Within r2SCAN + dilute-defect thermodynamics with r2SCAN vibrations, an aluminum antisite on the titanium site in TiAl3 (space group I4/mmm) (D022 structure) (remark: not checked against measurements; uses lower magnetic states in which it wasn't relaxed) is found to have a log₁₀ of the thermal-equilibrium defect concentration per lattice site at 400 °C at exact stoichiometry of -9.8, a lg c_d at thermal equilibrium, 400 °C, +0.2 at.% Al off stoichiometry, c_d per lattice site of -2.7 and a lg c_d at thermal equilibrium, 400 °C, +0.2 at.% Ti off stoichiometry, c_d per lattice site of -16.8.
A missing silicon atom in HfSi (space group Pnma) was studied in PBEsol + dilute-defect thermodynamics with r2SCAN vibrations (remark: the same calculation in r2SCAN missed its lab check on diffusion in compounds), where its log₁₀ of the thermal-equilibrium defect concentration per lattice site at 400 °C at exact stoichiometry equals -17.0, its lg c_d at thermal equilibrium, 400 °C, +0.2 at.% Hf off stoichiometry, c_d per lattice site equals -2.4 and its lg c_d at thermal equilibrium, 400 °C, +0.2 at.% Si off stoichiometry, c_d per lattice site equals -25.9.
An aluminum antisite on the nickel site in Al3Ni2 (space group P-3m1) was studied in r2SCAN + dilute-defect thermodynamics with r2SCAN vibrations (remark: not checked against measurements), where its log₁₀ of the thermal-equilibrium defect concentration per lattice site at 400 °C at exact stoichiometry equals -4.6, its lg c_d at thermal equilibrium, 400 °C, +0.2 at.% Al off stoichiometry, c_d per lattice site equals -2.7 and its lg c_d at thermal equilibrium, 400 °C, +0.2 at.% Ni off stoichiometry, c_d per lattice site equals -7.5.
A missing aluminum atom in WAl5 (space group P6322) (site of multiplicity 2 and symmetry 3.2, lowest such form found) was studied in PBEsol + dilute-defect thermodynamics with r2SCAN vibrations (remark: the same calculation in r2SCAN missed its lab check on diffusion in compounds), where its log₁₀ of the thermal-equilibrium defect concentration per lattice site at 400 °C at exact stoichiometry equals -12.3, its lg c_d at thermal equilibrium, 400 °C, +0.2 at.% Al off stoichiometry, c_d per lattice site equals -13.6 and its lg c_d at thermal equilibrium, 400 °C, +0.2 at.% W off stoichiometry, c_d per lattice site equals -10.9.
Within PBEsol + dilute-defect thermodynamics with r2SCAN vibrations, a missing rhenium atom in AlRe2 (space group I4/mmm) (remark: the same calculation in r2SCAN missed its lab check on diffusion in compounds) is found to have a log₁₀ of the thermal-equilibrium defect concentration per lattice site at 400 °C at exact stoichiometry of -19.5, a lg c_d at thermal equilibrium, 400 °C, +0.2 at.% Al off stoichiometry, c_d per lattice site of -17.0 and a lg c_d at thermal equilibrium, 400 °C, +0.2 at.% Re off stoichiometry, c_d per lattice site of -21.9.
Within r2SCAN + dilute-defect thermodynamics with r2SCAN vibrations, interstitial silicon in CaSi (space group Cmcm) (in an open site, not as a dumbbell, lowest such form found) (remark: not checked against measurements; uses lower magnetic states in which it wasn't relaxed) is found to have a log₁₀ of the thermal-equilibrium defect concentration per lattice site at 400 °C at exact stoichiometry of -16.7, a lg c_d at thermal equilibrium, 400 °C, +0.2 at.% Ca off stoichiometry, c_d per lattice site of -24.3 and a lg c_d at thermal equilibrium, 400 °C, +0.2 at.% Si off stoichiometry, c_d per lattice site of -10.3.
Within PBEsol + dilute-defect thermodynamics with r2SCAN vibrations, a missing aluminum atom in AlZr3 (space group Pm-3m) (remark: the same calculation in r2SCAN missed its lab check on diffusion in compounds) is found to have a log₁₀ of the thermal-equilibrium defect concentration per lattice site at 400 °C at exact stoichiometry of -17.3, a lg c_d at thermal equilibrium, 400 °C, +0.2 at.% Al off stoichiometry, c_d per lattice site of -19.6 and a lg c_d at thermal equilibrium, 400 °C, +0.2 at.% Zr off stoichiometry, c_d per lattice site of -14.9.
Within PBEsol + dilute-defect thermodynamics with r2SCAN vibrations, an aluminum antisite on the nickel site in NiAl3 (space group Pnma) (remark: not checked against measurements) is found to have a log₁₀ of the thermal-equilibrium defect concentration per lattice site at 400 °C at exact stoichiometry of -11.3, a lg c_d at thermal equilibrium, 400 °C, +0.2 at.% Al off stoichiometry, c_d per lattice site of -5.1 and a lg c_d at thermal equilibrium, 400 °C, +0.2 at.% Ni off stoichiometry, c_d per lattice site of -16.0.
Within r2SCAN + dilute-defect thermodynamics with r2SCAN vibrations, interstitial rhodium in AlRh (space group Pm-3m) (Rh-Rh dumbbell on Rh's site, oriented about ⟨101⟩) (remark: not checked against measurements) is found to have a log₁₀ of the thermal-equilibrium defect concentration per lattice site at 400 °C at exact stoichiometry of -50.0, a lg c_d at thermal equilibrium, 400 °C, +0.2 at.% Al off stoichiometry, c_d per lattice site of -55.3 and a lg c_d at thermal equilibrium, 400 °C, +0.2 at.% Rh off stoichiometry, c_d per lattice site of -44.7.
Within r2SCAN + dilute-defect thermodynamics with r2SCAN vibrations, a missing nickel atom in Al3Ni5 (space group Cmmm) (site of multiplicity 2 and symmetry mmm, with the a axis shorter than b) (remark: this method missed its lab check on diffusion in compounds) is found to have a log₁₀ of the thermal-equilibrium defect concentration per lattice site at 400 °C at exact stoichiometry of -10.9, a lg c_d at thermal equilibrium, 400 °C, +0.2 at.% Al off stoichiometry, c_d per lattice site of -10.5 and a lg c_d at thermal equilibrium, 400 °C, +0.2 at.% Ni off stoichiometry, c_d per lattice site of -11.4.
Within PBEsol + dilute-defect thermodynamics with r2SCAN vibrations, a missing gold atom in AlAu (space group P21/m) (site of multiplicity 2 and symmetry m, lowest such form found, cell with β = 92°) (remark: the same calculation in r2SCAN missed its lab check on diffusion in compounds) is found to have a log₁₀ of the thermal-equilibrium defect concentration per lattice site at 400 °C at exact stoichiometry of -7.0, a lg c_d at thermal equilibrium, 400 °C, +0.2 at.% Al off stoichiometry, c_d per lattice site of -4.9 and a lg c_d at thermal equilibrium, 400 °C, +0.2 at.% Au off stoichiometry, c_d per lattice site of -9.1.
A missing copper atom in AlCu (space group C2/m) (site of multiplicity 4 and symmetry m, lowest such form found, cell with β = 125°) was studied in r2SCAN + dilute-defect thermodynamics with r2SCAN vibrations (remark: this method missed its lab check on diffusion in compounds), where its log₁₀ of the thermal-equilibrium defect concentration per lattice site at 400 °C at exact stoichiometry equals -3.7, its lg c_d at thermal equilibrium, 400 °C, +0.2 at.% Al off stoichiometry, c_d per lattice site equals -3.1 and its lg c_d at thermal equilibrium, 400 °C, +0.2 at.% Cu off stoichiometry, c_d per lattice site equals -4.2.
A copper antisite on the aluminum site in Al3Cu2 (space group P-3m1) (site of multiplicity 2 and symmetry 3m.) was studied in PBEsol + dilute-defect thermodynamics with r2SCAN vibrations (remark: not checked against measurements), where its log₁₀ of the thermal-equilibrium defect concentration per lattice site at 400 °C at exact stoichiometry equals -2.3, its lg c_d at thermal equilibrium, 400 °C, +0.2 at.% Al off stoichiometry, c_d per lattice site equals -2.3 and its lg c_d at thermal equilibrium, 400 °C, +0.2 at.% Cu off stoichiometry, c_d per lattice site equals -2.2.
Within r2SCAN + dilute-defect thermodynamics with r2SCAN vibrations, Al on Ti's site in Al2Ti (space group Cmmm) (with the a axis shorter than b) (remark: not checked against measurements; uses lower magnetic states in which it wasn't relaxed) is found to have a log₁₀ of the thermal-equilibrium defect concentration per lattice site at 400 °C at exact stoichiometry of -8.5, a lg c_d at thermal equilibrium, 400 °C, +0.2 at.% Al off stoichiometry, c_d per lattice site of -2.7 and a lg c_d at thermal equilibrium, 400 °C, +0.2 at.% Ti off stoichiometry, c_d per lattice site of -14.3.
Within RPBE + dilute-defect thermodynamics with r2SCAN vibrations, a missing titanium atom in TiSi2 (space group Fddd) (with a the shortest axis and c the longest) (remark: the same calculation in r2SCAN missed its lab check on diffusion in compounds) is found to have a log₁₀ of the thermal-equilibrium defect concentration per lattice site at 400 °C at exact stoichiometry of -15.6, a lg c_d at thermal equilibrium, 400 °C, +0.2 at.% Si off stoichiometry, c_d per lattice site of -5.6 and a lg c_d at thermal equilibrium, 400 °C, +0.2 at.% Ti off stoichiometry, c_d per lattice site of -24.4.
Si on Ti's site in Ti5Si3 (space group P63/mcm) (site of multiplicity 4 and symmetry 3.2) was studied in PBEsol + dilute-defect thermodynamics with r2SCAN vibrations (remark: not checked against measurements), where its log₁₀ of the thermal-equilibrium defect concentration per lattice site at 400 °C at exact stoichiometry equals -23.3, its lg c_d at thermal equilibrium, 400 °C, +0.2 at.% Si off stoichiometry, c_d per lattice site equals -10.5 and its lg c_d at thermal equilibrium, 400 °C, +0.2 at.% Ti off stoichiometry, c_d per lattice site equals -31.3.
Si substituting for Ni and paired with an Ni self-interstitial in NiSi2 (space group Fm-3m) (lowest such form found) was studied in PBEsol + dilute-defect thermodynamics with r2SCAN vibrations (remark: not checked against measurements; which defect holds an off-stoichiometry is unsure), where its log₁₀ of the thermal-equilibrium defect concentration per lattice site at 400 °C at exact stoichiometry equals -20.5, its lg c_d at thermal equilibrium, 400 °C, +0.2 at.% Ni off stoichiometry, c_d per lattice site equals -21.5 and its lg c_d at thermal equilibrium, 400 °C, +0.2 at.% Si off stoichiometry, c_d per lattice site equals -18.9.
Within r2SCAN + dilute-defect thermodynamics with r2SCAN vibrations, Al on Zr's site in ZrAl (space group Cmcm) (remark: not checked against measurements; uses lower magnetic states in which it wasn't relaxed) is found to have a log₁₀ of the thermal-equilibrium defect concentration per lattice site at 400 °C at exact stoichiometry of -10.0, a lg c_d at thermal equilibrium, 400 °C, +0.2 at.% Al off stoichiometry, c_d per lattice site of -2.7 and a lg c_d at thermal equilibrium, 400 °C, +0.2 at.% Zr off stoichiometry, c_d per lattice site of -17.3.
A missing palladium atom in Pd2Si (space group P-62m) (site of multiplicity 3 and symmetry m2m, lowest such form found) was studied in r2SCAN + dilute-defect thermodynamics with r2SCAN vibrations (remark: this method missed its lab check on diffusion in compounds; the vibrations may not be converged with the k-points; the crystal distorts easily, so it may depend on the cell; may be far off, as the crystal is nearly unstable), where its log₁₀ of the thermal-equilibrium defect concentration per lattice site at 400 °C at exact stoichiometry equals -8.7, its lg c_d at thermal equilibrium, 400 °C, +0.2 at.% Pd off stoichiometry, c_d per lattice site equals -11.6 and its lg c_d at thermal equilibrium, 400 °C, +0.2 at.% Si off stoichiometry, c_d per lattice site equals -5.4.
Ta vacancy in Al3Ta (space group I4/mmm) (D022 structure) was studied in PBEsol + dilute-defect thermodynamics with r2SCAN vibrations (remark: the same calculation in r2SCAN missed its lab check on diffusion in compounds), where its log₁₀ of the thermal-equilibrium defect concentration per lattice site at 400 °C at exact stoichiometry equals -9.1, its lg c_d at thermal equilibrium, 400 °C, +0.2 at.% Al off stoichiometry, c_d per lattice site equals -2.6 and its lg c_d at thermal equilibrium, 400 °C, +0.2 at.% Ta off stoichiometry, c_d per lattice site equals -14.1.
Within RPBE + dilute-defect thermodynamics with r2SCAN vibrations, interstitial rhodium in RhSi (space group Pnma) (in an open site, not as a dumbbell, lowest such form found) (remark: not checked against measurements) is found to have a log₁₀ of the thermal-equilibrium defect concentration per lattice site at 400 °C at exact stoichiometry of -19.7, a lg c_d at thermal equilibrium, 400 °C, +0.2 at.% Rh off stoichiometry, c_d per lattice site of -10.7 and a lg c_d at thermal equilibrium, 400 °C, +0.2 at.% Si off stoichiometry, c_d per lattice site of -27.4.
Within RPBE + dilute-defect thermodynamics with r2SCAN vibrations, interstitial Ru in Ru (space group P63/mmc) (Ru-Ru dumbbell on Ru's site, lowest such form found) (remark: not checked against measurements) is found to have a lg c_d at thermal equilibrium, 400 °C, c_d per lattice site of -50.5.
Interstitial aluminum in NbAl3 (space group I4/mmm) (Al-Al dumbbell on Al's site, oriented about ⟨001⟩, D022 structure) was studied in PBEsol + dilute-defect thermodynamics with r2SCAN vibrations (remark: not checked against measurements), where its log₁₀ of the thermal-equilibrium defect concentration per lattice site at 400 °C at exact stoichiometry equals -26.7, its lg c_d at thermal equilibrium, 400 °C, +0.2 at.% Al off stoichiometry, c_d per lattice site equals -23.4 and its lg c_d at thermal equilibrium, 400 °C, +0.2 at.% Nb off stoichiometry, c_d per lattice site equals -29.2.
Interstitial Ir in Ir (space group Fm-3m) (Ir-Ir dumbbell on Ir's site, oriented about ⟨100⟩) was studied in r2SCAN + dilute-defect thermodynamics with r2SCAN vibrations (remark: not checked against measurements), where its lg c_d at thermal equilibrium, 400 °C, c_d per lattice site equals -56.6.